Calculated properties

Formula; Symmetry; System; Theory; Remark; Result
pristine (-111) facet of m-HfO2; -; "surface O atom (bonded to 2 Hf, and to In of the adsorbate; level with the adsorbate-free surface's top heavy atom) beside intact adsorbed InMe3, 0.76 nm⁻² coverage"; PBEsol ΔSCF on r2SCAN+rVV10 geometries; its lab check passed, but had no case like this; "EB(O 1s) (adsorbate-free surface E_vac = 0, calibrated to one experimental line) 534.92 eV; O 1s CLS relative to the substrate component -0.73 eV"
near-interface Ti_In plus H in an a-Al2O3/a-In3GaZn2O8 stack; -; a-In3GaZn2O8 side of interface 1, d = 2.3 Å; DFT-r2SCAN; "one site in one model; shallow levels aren't counted"; charge state stable throughout the band gap of amorphous In3GaZn2O8 2 e
V_O defect in amorphous In-Ga-Zn oxide, In/Ga/Zn = 5/1/6; -; N = 162 atoms, sample 5; HISS + transition-state theory with r2SCAN prefactors; "a learned potential made the glass; not checked against measurements"; "log10 D (cm²/s) at 100 °C, q = +2 -16.8; log10 D (cm²/s) at 200 °C, q = +2 -13.4; log10 D (cm²/s) at 300 °C, q = +2 -11.2; log10 D (cm²/s) at 400 °C, q = +2 -9.7"
Ti(OMe)4 adsorbed on α-cristobalite SiO2(101) with 4.9 single silanols per nm²; -; not dissociated, surface concentration 0.61E14 cm-2; RPBE-D3//r2SCAN+rVV10; "the same calculation in r2SCAN+rVV10 missed its lab check; counts from the monomer, though the vapour can be largely dimers"; E_ads (negative for stable adsorption) -1.09 eV
InGaZnO4 in the amorphous state; -; "O atom (bonded to 2 In, 1 Ga and 1 Zn; 3.25 Å from the defect) at an O vacancy holding two H (charge +2; as one H on metal and a hydroxyl; the missing O was bonded to 2 In and 1 Ga; nearest metals Ga at 1.8 Å, In at 2.1 Å, In at 3.0 Å, Ga at 3.7 Å and Ga at 3.7 Å)"; LAK on r2SCAN geometries; "such values missed their lab check; a learned potential made the glass"; C_Q(¹⁷O) -3.47 MHz
hafnium tetrachloride; P2/c; -; optB88-vdW//rev-vdW-DF2; "not checked against measurements; has imaginary modes"; "harmonic formation free energy at 200 °C relative to solid Hf and gaseous Cl2 at 1 bar -1.766 eV/atom; harmonic formation free energy at 300 °C relative to solid Hf and gaseous Cl2 at 1 bar -1.706 eV/atom; harmonic formation free energy at 400 °C relative to solid Hf and gaseous Cl2 at 1 bar -1.647 eV/atom"
the gas-phase dissociation RuBr2(CO) → RuBr(CO) + Br; -; -; CCSD(T)//ωB97X-D3(BJ); "not checked against measurements; a ground state's spin is unsure"; 0 K bond dissociation energy 2.85 eV
reactant complex of the gas-phase protolysis Ru(EtCp)2 + HCOOH → Ru(EtCp)(HCOO) + EtCpH; -; "singlet; EtCpH: 1-ethylcyclopentadiene"; ωB97X-D3(BJ); -; "hydrogen–carbon distance for the bond that the reaction forms 2.52 angstrom; hydrogen-carbon bond order from Mayer analysis for the bond that the reaction forms 0.03"
Rh; Fm-3m; free-standing 0.66 nm thick (111) film, 3 atomic layers, with 8 O atoms/nm² adsorbed in an ordered layer on the top face; DFT-r2SCAN; "magnetic here, unlike the bulk, perhaps spuriously; functionals differ widely on its moments"; Fermi-level DOS normalized per conductor atom 1.25 states/(eV atom)
Ti3AlC(001)/monoclinic HfO2(001)/Ti3AlC(001); -; "Al atom (bonded to 8 Ti at 2.65 to 2.84 Å; in the electrode's outer plane) in a stack"; r2SCAN ΔSCF; "atoms' shifts narrowly missed their lab check; one small model of the interface; the stack's own moments are left out"; binding energy of the aluminum 2p core level from the Fermi energy, calibrated using one experimental line 71.56 eV
hexagonal gallium nitride; -; substitutional Nb on the Ga site, spin-polarized, total moment 1 μB at charge state +1 and 2 μB at charge state 0; DFT-r2SCAN; "one charge would lose its carrier to a band; from an extrapolated curve; such barriers missed their lab check, and real ones can be far lower"; "Marcus activation energy for electron capture by the defect in charge state +1 0.22 eV; hole capture barrier Eb (classical, CCD, initial charge state q = 0) 1.50 eV; nonradiative hole capture barrier in the Marcus approximation, charge state 0 before capture 1.79 eV"
CdF2 (111); -; top Cd atom (originally bonded to 7 F) carrying 2 CH3 (the surface has 2 F fewer), 1.50 nm² slab cell; r2SCAN+rVV10; a state may be metastable; "atoms-in-molecules (AIM) Bader charge of Cd 1.07 e; total ligand charge by Bader partitioning -0.70 e; outward displacement of the Cd atom 0.61 angstrom; shortest Cd–surface bond length 2.32 angstrom; number of remaining Cd–surface bonds 2"
[Cd(OH)(H2O)5]+ (solvent: water); -; octahedral coordination, spin singlet; B3LYP-D4/C-PCM with no outer waters; -; "Cd–O(hydroxide) bond distance 2.146 angstrom; shortest Cd–OH2 bond length 2.364 angstrom; longest Cd–water bond distance 2.416 angstrom"
In-substituted Ga0.75Sc0.25N in the layered hexagonal phase, kept flat, with In at 4.17% cation-site occupancy; -; zero pressure, one Ga34Sc12In2N48 SQS; DFT (LDA); not checked against measurements; energy difference from the wurtzite phase, E − E_wurtzite 250.8 meV per formula unit
2H-tungsten diselenide; -; substitutional vanadium on the W site; DD-RSH-CAM; -; "d_min(V–Se), q = 0 2.47 angstrom; off-center displacement of V (charge state 0) 0.01 angstrom; d_min(V–Se), q = -1 2.47 angstrom; off-center displacement of V (charge state -1) 0.00 angstrom"
free-standing ZrO2 slab (parent phase: monoclinic P21/c, orientation: (011), cation layers: 8); -; 1 O adsorbed as peroxide per 38 Å² cell on each surface; r2SCAN+rVV10; "not checked against measurements; the k-mesh can miss a band edge"; "mean IE of the two faces 6.88 eV; mean of the top- and bottom-surface EAs 3.00 eV; calculated VBM–CBM gap (counting any surface states) 3.88 eV"
HZO; Pc; substitutional Fe on the Hf site, polar orthorhombic phase, Hf and Zr in alternate (001) planes, charge 0, spin 3, about C1 symmetry, nucleus: O with 1 Fe at 2.07 Å, 1 Hf at 2.11 Å and 2 Zr at 2.13 to 2.25 Å, 2.07 Å from the atom with the most spin; DFT-HSE06; a lower, rearranged state exists; "principal component of A(¹⁷O) with the smallest absolute value -5.43 MHz; oxygen-17 hyperfine interaction tensor eigenvalue with the middle absolute value -6.37 MHz; largest-magnitude principal value of the ¹⁷O hyperfine tensor -14.4 MHz; core contribution to the ¹⁷O Fermi contact term 2.37 MHz"
bcc Mo symmetric tilt Σ9 (114)/[1-10] GB with S solute; -; solute at its minimum-energy site, area per solute 0.84 nm²; DFT-r2SCAN; -; "closest S-Mo separation at the solute atom 2.35 angstrom; Bader charge of solute S -1.17 e; V_Voronoi of the S solute 14.0 Å³"
O_i near the a-HfO2/a-In3GaZn2O8 interface; -; 1.8 Å into the amorphous In3GaZn2O8 from interface 1, bonded to 1 Hf + 1 O at charge +2, bonded to 1 Hf + 2 Zn at charge -2; DFT-HSE06; "one site in one model; its depth differs with its charge"; "net spin polarization N↑ − N↓ in charge state +1 1 Bohr magnetons; shortest bond length of the O atom, to O, charge state +1 1.3 angstrom; IAO atomic charge of O for the defect in charge state +1 -0.20 e; largest atomic Hirshfeld spin population, on O, charge state +1 0.52 Bohr magnetons"
the aqueous equilibrium [Zn(HO2)(H2O)5]⁺ + HO2⁻ ⇌ [Zn(HO2)2(H2O)3] + 2 H2O; -; ligand, in any protonation state: peroxide; r2SCAN-D4/SMD//B3LYP-D4 with no outer waters; "the same calculation in ωB97M-V/SMD missed its lab check; the method's mean absolute error on like measurements is 8.8 log units"; log10 of the complex formation constant at 25 °C 10.3
alpha-beryllium oxide; -; substitutional P on the O site; DD-RSH-CAM; "a further charge may be stable; this method missed its lab check"; "highest stable charge state 5 e; lowest stable net charge -1 e"
copper; Fm-3m; substitutional Be on the Cu site at the (111) extrinsic stacking fault; RPBE on r2SCAN geometries; not checked against measurements; "E_seg at the site nearest the fault plane, negative for binding -0.005 eV; E_seg at the most stable site near the fault, negative for binding -0.027 eV"
a-SiCN:H with 21 at.% H (modeled as Si46N32C26H28); -; reaction Si-H + H2O → Si-OH + H2 of one molecule with one Si-H bond, at one 1.49 Å bond picked as typical, with the attacked Si bonded to 1 H, 1 N and 2 C, and the leaving H to 1 Si, at the transition state; r2SCAN+rVV10; the glass is a bond-switching model; "imaginary frequency ωi of the unstable mode in an otherwise rigid glass 1026 cm⁻¹; interatomic distance from the attacked Si center to the leaving-group H 1.80 angstrom; Si(attacked)–O(molecule) distance 1.88 angstrom; r(O_mol···H_transferred) 1.12 angstrom; H–H distance between the leaving and transferred atoms 1.15 angstrom"
diamond cubic silicon; Fd-3m; substitutional Zn atom neighboring a monovacancy, charge -1, spin 1/2, about Cs symmetry, nucleus: Si with 4 Si at 2.35 to 2.36 Å, 8.74 Å from the atom with the most spin, mean of 2 alike; DD-PBE0 on HSE06 geometries; the isotropic part lacks core polarization; "²⁹Si isotropic hyperfine coupling constant -10.3 MHz; anisotropic ²⁹Si hyperfine constant b (A∥ = a + 2b) -2.67 MHz"